[DFT (r2SCAN)] Ni2Si [#62], migration of the Br interstitial, at rest Br takes a site of Si and pushes that atom out (remark: not checked against measurements; the whole cell distorts with the interstitial, so it may depend much on the cell's size; the small cell strains the interstitial, raising its energy; the small cell strains the saddle, raising its energy; the whole cell distorts at a saddle, so it may depend much on the cell's size; an unconverged hop may be higher; a lower path may have been missed): Em along [010] (no ZPE) = 0.87 eV, ZPE-corrected diffusion barrier along [010] = 0.87 eV
[binary-encounter-Bethe (BEB) theory on G0W0 levels//ωB97X-D3(BJ)] gaseous WCl2Br3, name: tribromodichlorotungsten (remark: not checked against measurements): electron-impact ionization rate constant (Maxwellian EEDF, Te = 2 eV) = 7.8e-16 m³/s, electron-impact ionization rate constant (Maxwellian EEDF, Te = 3 eV) = 6.3e-15 m³/s, electron-impact ionization rate constant (Maxwellian EEDF, Te = 5 eV) = 4e-14 m³/s, electron-impact ionization rate constant (Maxwellian EEDF, Te = 10 eV) = 1.9e-13 m³/s
[binary-encounter-Bethe (BEB) theory on G0W0 levels//ωB97X-D3(BJ)] gaseous MoF5(NCO), name: pentafluoro(isocyanato)molybdenum (remark: not checked against measurements): total EI cross section (15 eV) = 0.260 Å², total EI cross section (20 eV) = 2.22 Å², total EI cross section (30 eV) = 6.61 Å², total EI cross section (50 eV) = 11.3 Å², total EI cross section (70 eV) = 13.3 Å², total EI cross section (100 eV) = 14.2 Å²
[DFT (r2SCAN)] AlNi3 [#221], point defect S_i, most stable site, S next to 6 Ni, S taken from S2 gas (remark: not checked against measurements; run without spin, though r2SCAN would give the crystal moments): solution energy E_sol excluding zero-point energy = 0.65 eV, dissolution energy including zero-point vibrational energy = 0.72 eV
[DFT (r2SCAN)] amorphous Ga-Zn-O with Ga:Zn = 1:2, Zn atom (bonded to 4 O at 1.90 to 2.20 Å), defect-free, quenched sample 3 (remark: such values missed their lab check; a learned potential made the glass): ⁶⁷Zn quadrupolar coupling constant C_Q = 21.2 MHz, asymmetry parameter η of the electric field gradient tensor = 0.66
[HSE06 on r²SCAN geometries] amorphous In-Ga oxide (In:Ga = 1:2), O atom (bonded to 1 In and 2 Ga; 2.60 Å from the defect) at an O vacancy holding one H (charge -1; as H on metal; the missing O was bonded to 3 Ga; nearest metals Ga at 2.0 Å, Ga at 2.0 Å, Ga at 2.6 Å, In at 3.2 Å and Ga at 3.3 Å) (remark: such values missed their lab check; a learned potential made the glass; metals trap two of the electrons, and in HSE06 such forms are almost never as stable as charge +1): ¹⁷O quadrupole coupling C_Q (eQV_zz/h) = 5.20 MHz
[LAK on r²SCAN geometries] a-In–Ga–Zn–O with cation ratio In:Ga:Zn = 1:4:1, O atom (bonded to 1 In, 1 Ga and 1 Zn; 2.67 Å from the defect) at an O vacancy holding one H (charge -1; as H on metal; the missing O was bonded to 3 Ga; nearest metals Ga at 1.6 Å, Ga at 1.7 Å, Ga at 2.1 Å, Ga at 3.4 Å and Ga at 3.5 Å) (remark: such values missed their lab check; a learned potential made the glass; metals trap two of the electrons, and in HSE06 such forms are almost never as stable as charge +1): ¹⁷O quadrupole coupling C_Q (eQV_zz/h) = 4.88 MHz
[PBEsol on HSE06 geometries] A-La2O3, V_La-Hf_La pair, charge +1, spin 1/2, about C1 symmetry, nucleus: O with 1 O at 1.33 Å and 2 La at 2.63 to 2.79 Å, part of the defect and with the most spin (remark: a lower, rearranged state exists): isotropic hyperfine parameter a for ¹⁷O = -17.6 MHz, anisotropic part b of the ¹⁷O hyperfine interaction (A∥ = a_iso + 2b) = -80.4 MHz, ¹⁷O quadrupolar coupling constant CQ = 15.0 MHz, Voronoi spin population of the atom = 0.484 electrons
[HSE06 on r²SCAN geometries] a-In–Ga–Zn–O with cation ratio In:Ga:Zn = 5:1:3, O atom (bonded to 2 In and 1 Zn at 2.07 to 2.15 Å), defect-free, quenched sample 5 (remark: such values missed their lab check; a learned potential made the glass): ¹⁷O quadrupole coupling C_Q (eQV_zz/h) = 3.68 MHz
[hybrid DFT (HSE06)] rutile GeO2 [#136], point defect Cr_Ge, charge +1, spin 1/2, about D2h symmetry, nucleus: O with 3 Ge at 1.88 to 1.90 Å, 3.44 Å from the atom with the most spin, mean of 4 alike: isotropic hyperfine parameter a for ¹⁷O = -2.46 MHz, anisotropic part b of the ¹⁷O hyperfine interaction (A∥ = a_iso + 2b) = -0.71 MHz, ¹⁷O quadrupolar coupling constant CQ = 8.07 MHz, ηQ = 0.13, Voronoi spin population of the atom = 0.000 electrons
[PBEsol ΔSCF on r²SCAN+rVV10 geometries] bare β-Ga2O3(010), Cl atom (bonded to 2 Ga of the surface) of reacted SiHCl3 (split into Cl2HSi (on Ga and O) and Cl (on Ga)), coverage 0.73 per nm² (remark: its lab check passed, but had no case like this; the surface is metastable, as it has a lower form; other products may be lower): Cl 2p3/2 core-level binding energy (CLBE, from the surface's pre-adsorption vacuum level, aligned to one measured peak) = 205.45 eV
[r²SCAN on r²SCAN+rVV10 geometries] clean, dimerized Si0.5Ge0.5(100) with p(2x2) dimer buckling, C atom (bonded to H and 2 C; one of 5 alike) of intact adsorbed aniline, coverage 0.82 per nm² (remark: one random arrangement of the alloy; less sure, as electrons probably drifted into a level that the hole pulls down): final-state Bader charge of C, including the core-hole charge = -1.22 e, screening electrons gained by the adsorbate with the core hole (Bader count, which overstates charge transfer) = 0.26
[ωB97M-V with measured sublimation enthalpies] reaction Ni(EtCp)2(g) + 39/5 H2(g) → Ni(s) + 28/5 C2H4(g) + 14/5 CH4(g) (remark: this method missed its lab check): ΔHr at 298 K = -1.64 eV
[DFT (r2SCAN)] substitutional Sn on the Mo site in amorphous MoN, mean over sites (remark: a learned potential made the glass): Bader charge on the Sn atom = 1.28 e, atomic volume of Sn from Bader analysis = 14.2 Å^3, magnetic moment per Sn atom = 0 μB, dNN of Sn = 2.12 Å
[LDA on r²SCAN+rVV10 geometries] isolated (0001)-oriented La2O3 film with 6 cation layers, taken from the hexagonal P-3m1 structure, indexed on a 3.9 × 3.9 × 6.1 Å cell, 2×2 cell, bare, doped with 1 Y for La per 53 Å² cell, dopants in the outermost cation layer (remark: not checked against measurements): solution energy (taking up bixbyite Y2O3 and giving off hexagonal La2O3) = 0.676 eV per Y, change in the vacuum level difference across the slab relative to the undoped slab (surface closer to the dopants minus surface farther away) = -0.12 eV
[transition-state theory on rev-vdW-DF2//r²SCAN+rVV10] Si(110) with a monolayer of H (one on each outermost Si atom), etch step Br2(g) → Br (held as an anion, near the surface but with no covalent bond to it) + Br (on the site's own Si and its neighbour Si), with the surface's Si-Si (the named bond) parted (the first reaction of Br2 near the Si-Si chain bond of (*Si)(*SiH)SiBr2; once the site has reacted with 1 HBr), 1.25 nm² cell (remark: r2SCAN+rVV10 missed its lab check on barriers; another bond may react more easily): decadic logarithm of the barrier-crossing frequency per vacant site in s⁻¹ from the gas at 1 Torr and 25 °C = 0.8, decadic logarithm of the barrier-crossing frequency per vacant site in s⁻¹ from the gas at 1 Torr and 250 °C = 1.4, decadic logarithm of the barrier-crossing frequency per vacant site in s⁻¹ from the gas at 1 Torr and 600 °C = 1.8, log10 of the rate constant in s⁻¹ for passage from the adsorbed state through the TS at 25 °C = 4.5, log10 of the rate constant in s⁻¹ for passage from the adsorbed state through the TS at 250 °C = 7.9, log10 of the rate constant in s⁻¹ for passage from the adsorbed state through the TS at 600 °C = 9.7
[PBE0-D3(BJ) on r²SCAN+rVV10 geometries] Si30B8O72 model of borosilicate glass with four B for every 15 Si, one H2O molecule, at one cell's bottleneck, in a ring of 6 Si, 4 B and 10 O atoms, centred 1.55 Å from the nearest atom of the undisturbed glass, closest contact H to O 1.86 Å (remark: not checked against measurements; the glass is a bond-switching model; a lower path may be missing): permeation activation energy EP (maximum along the most favorable pathway through the glass, measured from the free gas) = 0.25 eV, activation energy for diffusion, from the most stable site to the top of the easiest path through the glass = 1.01 eV
[r²SCAN+rVV10] wurtzite Al0.67Sc0.33N(0001) capacitor with short-circuited W(110) electrodes, 8 cation planes thick, ordered alloy with zigzag chains of the rarer cation, bcc W strained to fit the film, abrupt single-domain model, with 2/3 N added for each outermost cation at its top interface, polarized toward the top interface (remark: the same calculation in HSE06 missed its lab check): electron Schottky barrier height with polarization pointing away from the interface = 0.93 eV, electron Schottky barrier height with polarization pointing toward the interface = 2.03 eV, p-type Schottky barrier with polarisation pointing away from the interface = 2.43 eV, Φp (P pointing toward the interface) = 1.33 eV
[harmonic transition-state theory on rev-vdW-DF2] CH3CH2OH* → CH3CH2O* + H* on Ru(0001) precovered with 4.9 C2H5/nm², 1.02 nm² cell (remark: this method missed its lab check on clean surfaces' barriers; the layer has a lower arrangement that the search missed; the layer rearranges into a lower form than its reference; the search may have missed a lower arrangement of the layer): log10 of the forward rate coefficient in s⁻¹ at 200 °C = 9.9, log10 of the forward rate coefficient in s⁻¹ at 300 °C = 10.4, log10 of the forward rate coefficient in s⁻¹ at 400 °C = 10.8, log10 of the site-normalized backward rate constant in s⁻¹ at unit coverages, 300 °C = 5.8
[hybrid DFT (HSE06)] rutile O2Ti [#136], point defect Co_Ti, charge +2, spin 3/2, about Cs symmetry, nucleus: O with 3 Ti at 1.94 to 1.97 Å, 3.31 Å from the atom with the most spin, mean of 2 alike (remark: a lower, rearranged state exists): oxygen-17 hyperfine interaction tensor eigenvalue closest to zero = 0.01 MHz, ¹⁷O A-tensor eigenvalue of intermediate magnitude = 0.13 MHz, largest-magnitude principal value of the ¹⁷O hyperfine tensor = -3.50 MHz, core spin-polarisation contribution to A_iso(¹⁷O) = 0.89 MHz
[DD-PBE0 on HSE06 geometries] B4 OZn, point defect Bi_Zn, charge +2, spin 1/2, about C3v symmetry, nucleus: Zn with 4 O at 1.93 to 2.08 Å, 2.08 Å from the atom with the most spin, mean of 3 alike (remark: the isotropic part lacks core polarization): isotropic part of the zinc-67 hyperfine coupling = -3.99 MHz, b(⁶⁷Zn) (hyperfine convention A∥ = a + 2b) = 0.40 MHz
[rev-vdW-DF2//r²SCAN+rVV10] (0001) surface of β-Si3N4 terminated by Cl (6.0 nm⁻²) and NH (6.0 nm⁻²), etch step (*N)SiCl3 + HF(g) → *NH + SiCl3F(g) (HF breaking the last Si-N back bond; once the site has reacted with 2 HCl), 1.50 nm² cell (remark: r2SCAN+rVV10 missed its lab check on barriers; a higher saddle may lie on the way; includes the strain of a crowded layer): forward barrier from the adsorbed state = 0.70 eV, TS energy relative to isolated reactants = 0.45 eV, reverse activation energy relative to the adsorbed products = 2.36 eV, overall reaction barrier, taken as the greatest climb from any state to a later one on the energy profile including desorption = 0.70 eV
[PBEsol ΔSCF on r²SCAN+rVV10 geometries] bare (10-10) face of GaN, surface Ga atom (bonded to H and 3 N; 0.2 Å above the adsorbate-free surface's top heavy atom) beside reacted SiH4 (split into SiH3 (on N) and H (on Ga)), coverage 1.01 per nm² (remark: its lab check passed, but had no case like this; its calibration, in a metal, may not carry over; other products may be lower): Ga 2p3/2 core-level binding energy (CLBE, from the surface's pre-adsorption vacuum level, aligned to one measured peak) = 1121.92 eV
[DFT (r2SCAN)] CuAu-I ordered In0.5Ga0.5As, V_In-Si_In pair, an ordered alloy, in its lowest form at each charge (remark: not checked against measurements): relaxation volume in charge state -1 with the Fermi level at the valence band maximum = -41.9 Å^3, relaxation volume ΔV_rel of the -1 charge state, Fermi energy at the conduction band edge = -57.3 Å^3, slope of defect formation energy vs. (001) biaxial tensile strain, charge state -1, Fermi level at VBM = 235 meV/%, lower limit over orientations of the formation energy vs. tensile strain slope, [100] uniaxial stress in the tetragonal setting, charge -1, Fermi energy at the valence band edge = 69 meV/%, maximum strain derivative of the defect formation energy over orientations, uniaxial tension along [100] of the tetragonal cell, charge state -1, Fermi level at the VBM = 162 meV/%
[r²SCAN-D4/SMD//B3LYP-D4 with no outer waters] the aqueous conversion of [Ni(NH3)(H2O)5]³⁺ (octahedral, doublet) to [Ni(NH3)(H2O)5]³⁺ (octahedral, quartet) (remark: not checked against measurements): Gibbs energy change under standard-state conditions at 25 °C = 70.2 kJ/mol
[hybrid DFT (HSE06)] m-O2Zr, Ta_Zr-Cl_O pair, charge 0, spin 1, on the O site with 3 Zr at a mean 2.09 Å, about C1 symmetry, nucleus: Cl with 1 Ta at 2.36 Å, 2 Zr at 2.44 to 2.61 Å and 3 O at 2.65 to 2.71 Å, part of the defect, 2.36 Å from the atom with the most spin (remark: the isotropic part lacks core polarization; in a test radical the isotropic part was over 25% off the all-electron value): ³⁵Cl HFC tensor principal component (smallest in magnitude) = -2.09 MHz, ³⁵Cl principal hyperfine coupling constant of intermediate magnitude = -2.83 MHz, ³⁵Cl principal hyperfine coupling constant of largest magnitude = -5.29 MHz
[TASK] W on Zn's site with added H near the interface of amorphous HfO2 on amorphous InGaZn4O7, 2.7 Å into the amorphous InGaZn4O7 from interface 1 (remark: one site in one model; the glass itself may hold the carrier; includes a wider rearrangement of the stack; an unsure charge correction; its depth differs with its charge; not checked against measurements): (+5/+4) charge transition level above the VBM of amorphous InGaZn4O7 = 1.83 eV, (+4/+2) charge transition level above the VBM of amorphous InGaZn4O7 = 1.93 eV
[r²SCAN+rVV10] polar orthorhombic (Pca21) ZrO2 with Ge on 3.12% of the cation sites and Ce on 3.12% of the cation sites, stress-free, one quasi-random Zr30GeCeO64 cell, uniform polarization reversal with the polar and spacer layers swapping roles: mean anion travel with respect to the cation sublattice = 0.519 Å, Z* of an anion averaged over its travel = -1.95 e
[DFT (PBEsol)] single Au adatom on hydroxylated α-Al2O3(0001), with 15.3 bridging OH per nm² (remark: the same calculation in r2SCAN+rVV10 missed its lab check on metal adatoms): Ead, free-atom reference (negative for exothermic adsorption) = -0.849 eV, adsorption energy from the free atom, in one structure with a surface group's bond to H opened = -0.152 eV
[rev-vdW-DF2] the reaction CH3F* → CH3* + F* on Al-terminated Ni2Al3(10-11) (remark: this method missed its lab check; a structure isn't fully relaxed): energy barrier for the surface reaction from the adsorbed initial state = 0.31 eV, apparent activation energy relative to the gas-phase reactant = -0.05 eV
[r²SCAN+rVV10] clean tungsten (110) surface, reaction AlMe2(OiPr) → AlMe(OiPr)* + Me* (dissociative adsorption), 1.13 nm² cell: change in zero-point energy on adsorption, before reaction = -0.01 eV, zero-point vibrational energy (ZPVE) correction to the reaction energy of the product relative to the separated reactants = -0.02 eV
[ωB97X-D3(BJ)] gas-phase MoHF5···AlH3 adduct formed prior to ligand exchange to MoH2F4 and AlH2F, singlet: Al–F separation for the bond created by the reaction = 2.06 Å, Mayer bond order of the new Al–F bond made by the reaction = 0.23